PBEsol (partly with r²SCAN force constants) + T-matrix and Boltzmann transport gives C on P's site in zinc-blende BP [F-43m] (charge -1, no free-carrier scattering) (remark: the same calculation in r2SCAN missed its lab check on dopants that give free carriers; from a small supercell, whose images affect the defect strongly) a phonon thermal conductivity at 300 K and a defect density of 1 × 10¹⁷ cm⁻³ of 495 W/mK, a 300 K lattice thermal conductivity at a defect density of 1E18 cm-3 of 493 W/mK, a kL (300 K, defect conc. 1e19 cm⁻³) of 476 W/mK, a lattice heat conductivity for 1 × 10²⁰ defects per cubic centimetre at 300 K of 372 W/mK and a lattice part of the thermal conductivity at 300 K with 1 × 10²¹ defects per cm³ of 182 W/mK.
HSE06 predicts that the O vacancy in Ru(0001)/a-SiO2/Ru(0001) with Δn_O = +1.1 nm⁻² (in a-SiO2, 3.8 Å from the outermost atomic plane of the electrode at interface 1, coordinated by 2 Si, 10.5×10¹³ cm⁻²) (remark: one site in one model; run without spin; only its sign was checked against measurements) has a shift in electron barrier height (positive if the EWF increases) of 0.08 eV.
r2SCAN predicts that GaN in the NaCl (B1) structure containing 8.33% lithium and 8.33% niobium on the metal sites (zero external stress, random alloy modelled by one Ga40Li4Nb4N48 SQS) (remark: not checked against measurements) has a lattice parameter a of 4.251 Å.
r²SCAN + T-matrix and Boltzmann transport gives the Sb(B) defect in cubic BAs [F-43m, #216] (q = +2, no scattering by free electrons or holes) (remark: this method missed its lab check on dopants that give free carriers) a defect density threshold for 10% suppression of κph at T = 300 K of 4.8e+17 per cm³ and a defect density threshold for 50% suppression of κph at T = 300 K of 5.4e+18 per cm³.
rev-vdW-DF2 on r²SCAN+rVV10 geometries predicts that the reaction Si-N + HF → Si-F + H-N of one molecule with one Si-N bond in amorphous SiOCN with 11% H (modelled as Si40O40N18C10H14) (at one 1.75 Å bond picked for a low product, with the attacked Si bonded to 2 O and 2 N, and the leaving N to 3 Si at angles of 125° and 126° to the bond) (remark: barely checked against measurements; the glass is a bond-switching model; probably about 0.2 eV too low, to judge by coupled cluster on molecules) has a ΔE‡ (relative to the separated gas molecule and glass) of 0.49 eV and an Ea (from the molecule's lowest state next to the bond) of 0.89 eV.
transition-state theory on ωB97M-V//r²SCAN+rVV10 predicts that H2 adsorbed on a full inhibitor layer of CF3COOH (bound by CF3COOH + OH* → C2O2F3* + H2O; 3.6 per nm²) on amorphous Al2O3 film surface with an areal OH density of 7.2/nm² (supercell area 1.11 nm², p_gas = 10 Pa) (remark: r2SCAN+rVV10 missed its lab check on layers' densities and losses; one patch of a glass that a learned potential made; the slab has a lower form) has a log10(θ) at adsorption-desorption equilibrium for the intact molecule, 250 °C, reactions ignored of -7.8.
rev-vdW-DF2 predicts that the band of the O-H stretch of OH bonded to Si (one mode per cell) at the reacting site after the step O-HfCl3* + N2H4 → O-HfCl2(NHNH2)* + HCl (earlier: HfCl4 binds at O-H and loses Cl as HCl) on α-cristobalite SiO2(101) surface with 4.9 single silanol groups per nm² (slab model with a cell area of 1.6 nm²) (remark: such values missed their lab check in r2SCAN+rVV10; the product may have lower forms) has a harmonic vibrational wavenumber ν̃ of 3698 cm-1.
PBE0-D3(BJ)//ωB97X-D3(BJ) gives ScCl2I → ScCl2 + I (gas phase) (remark: not checked against measurements) a bond dissociation energy at 0 K of 3.77 eV.
r²SCAN ΔSCF on r²SCAN+rVV10 geometries predicts that a C atom (bonded to 2 H, O and C; one of 4 alike) of intact adsorbed Si(OEt)4 on adsorbate-free Mo (110) facet (adsorption density 0.89 nm⁻²) (remark: not checked against measurements; partly dissociated, with a bond stretched by over 18%) has a core-level C 1s binding-energy shift (relative to C bonded to 2 H, O and C in gaseous Si(OEt)4, after adding the adsorbate-free surface's work function) of -0.91 eV, an initial-state part of the C 1s shift (relative to C bonded to 2 H, O and C in gaseous Si(OEt)4, after adding the adsorbate-free surface's work function) of 1.41 eV and a final-state (screening) part of the C 1s shift (relative to C bonded to 2 H, O and C in gaseous Si(OEt)4, after adding the adsorbate-free surface's work function) of -2.32 eV.
harmonic transition-state theory on RPBE//rev-vdW-DF2 gives the reaction Ru(EtCp)(dmpd)* → Ru(EtCp)* + dmpd* on Ru(0001) precovered with 1.3 (EtCp) per nm² (1.59 nm² cell, dmpd: 2,4-dimethylpentadienyl) (remark: only an estimate, as no saddle converged; may be too fast, as any rise to the separated fragments isn't counted; the reactant is unbound in this method, so this means little) a log10 kf(200 °C) in s⁻¹ of -11.9, a log10 kf(300 °C) in s⁻¹ of -7.4 and a log10 kf(400 °C) in s⁻¹ of -4.2.
ωB97M-V//ωB97X-D3(BJ) predicts that gaseous Ru(MeCp)(dmpd) (name: (2,4-dimethylpentadienyl)(methylcyclopentadienyl)ruthenium) has a change in cation energy upon geometry optimization from the neutral structure of -0.46 eV.
HISS gives a Si vacancy near the SiO2-covered polar faces of 4H-SiC (interface 1: SiO2 on the (0001) Si-polar face of 4H-SiC, site 3.2 Å into the 4H-SiC, 4 C neighbours) (remark: one site in one model; the same calculation in HSE06 missed its lab check) an effective correlation energy U_eff at charge state -2 of 0.49 eV and an effective correlation energy U_eff at charge state -3 of 0.61 eV.